Compound	Space group	Case	Theory	Remark	Result
RuLaMg	P31m, trigonal	Ni substituting for Ru (next to 3 La and 6 Mg), substituted fraction x = 1/9	HSE06	-	density of states within about 0.4 eV of the Fermi level 0.427 states/eV per atom
ordered Ta0.25Nb1.75N	P3m1, trigonal	neutral N vacancy (site 1 of 4), supercell size: 48 atoms	PBEsol	-	density of states within about 0.4 eV of the Fermi level 0.485 states/eV per atom
ordered Mg0.5Cd0.5Te	C2/m, monoclinic	-	LDA	doubtful: the average over energy may be far from the value at the Fermi level itself, and can even change the other way	density of states within about 0.4 eV of the Fermi level 0.362 states/eV per atom
Sn4Ru4Sr3	I-42m, tetragonal	-	optB88-vdW	-	density of states within about 0.4 eV of the Fermi level 0.694 states/eV per atom
AgPdV2S4	P-3m1, trigonal	neutral vanadium-on-Ag antisite, supercell size: 32 atoms	v2-sregTM	-	density of states within about 0.4 eV of the Fermi level 0.509 states/eV per atom; spin polarisation near the Fermi level 14.33 %; net spin moment of the cell 3.43 μB; largest spin moment on one atom 2.743 μB
YZnIn6	P4/mmm	Sn substituting for In (site 1 of 2), 1 in 24	OFR2	-	density of states within about 0.4 eV of the Fermi level 0.488 states/eV per atom
CuAg	R-3m, rhombohedral	-	HSE06	-	density of states within about 0.4 eV of the Fermi level 0.232 states/eV per atom
TaWSSe3	P-6m2	neutral Se vacancy (site 2 of 3), 36-atom cell	rVV10	-	density of states within about 0.4 eV of the Fermi level 0.359 states/eV per atom
V3Mo4	R-3	Hf substituting for Mo (next to 2 Mo and 6 V), 1 in 16	r2SCAN	-	density of states within about 0.4 eV of the Fermi level 0.802 states/eV per atom
Cu2MgSrSi2	P-3m1, trigonal	-	PBEsol	-	density of states within about 0.4 eV of the Fermi level 0.396 states/eV per atom
Cu3AsS4	I-42m, tetragonal	In substituting for Cu (site 1 of 2), substituted fraction x = 1/12	vdW-DF2	-	density of states within about 0.4 eV of the Fermi level 0.295 states/eV per atom
ZnMg5	R32, rhombohedral	Ga substituting for Zn, substituted fraction x = 1/8	PBEsol	-	density of states within about 0.4 eV of the Fermi level 0.346 states/eV per atom
La2CuZn4Al3	P-4m2	Cd substituting for Al (4-fold site), 16.7% Cd	HISS	-	density of states within about 0.4 eV of the Fermi level 0.407 states/eV per atom
Cr3WHf2	R-3m, rhombohedral	neutral Cr vacancy, supercell size: 24 atoms	r2SCAN+rVV10	-	density of states within about 0.4 eV of the Fermi level 0.848 states/eV per atom
La8Ge5As	I-4, tetragonal	-	HSE06	-	density of states within about 0.4 eV of the Fermi level 0.546 states/eV per atom
Ag2CuSn	Pm	-	r2SCAN+D3(BJ)	doubtful	density of states within about 0.4 eV of the Fermi level 0.242 states/eV per atom
Zr4ScSe8	R-3m, rhombohedral	neutral Zr vacancy (site 2 of 2), supercell size: 26 atoms	PBEsol	-	density of states within about 0.4 eV of the Fermi level 0.385 states/eV per atom
Ti2Cu3Al	P63/mmc	neutral Ti vacancy, 36-atom cell	PBEsol	-	density of states within about 0.4 eV of the Fermi level 0.904 states/eV per atom; spin polarisation near the Fermi level 14.87 %; net spin moment of the cell 12.66 μB; largest spin moment on one atom 0.953 μB
Al3Ga3N4As2	P3m1, trigonal	neutral N vacancy (site 4 of 4), supercell size: 36 atoms	r2SCAN	-	density of states within about 0.4 eV of the Fermi level 0.177 states/eV per atom
V7Nb7Ta7C12P2	P1, triclinic	close dopant pair	SG4	-	density of states within about 0.4 eV of the Fermi level 0.478 states/eV per atom
YNiGa2	Cmcm	-	PBEsol	-	density of states within about 0.4 eV of the Fermi level 0.440 states/eV per atom; shear modulus (Hill average) 54.28 GPa; Young's modulus (Hill average) 138.4 GPa; Poisson's ratio (Hill average) 0.275; longitudinal speed of sound in a polycrystal 4.954 km/s; transverse speed of sound in a polycrystal 2.759 km/s
Ti7As2S2	Imm2, orthorhombic	neutral Ti vacancy (3-fold site), supercell size: 33 atoms	r2SCAN+SOC	-	density of states within about 0.4 eV of the Fermi level 0.709 states/eV per atom
Au2YMg2	I4/mmm, tetragonal	-	r2SCAN	-	density of states within about 0.4 eV of the Fermi level 0.502 states/eV per atom
Pt3RuSr2Ge4	P-4m2, tetragonal	-	PBEsol	-	density of states within about 0.4 eV of the Fermi level 0.429 states/eV per atom